According to DFT-r2SCAN, Sb(Zn) in MgZnO2 [Pmc21, no. 26] (alloy with ordered site occupancies) has a Q_Bader(Sb), q = +3 of 2.93 e and a Q_Bader(Sb), q = +1 of 1.90 e.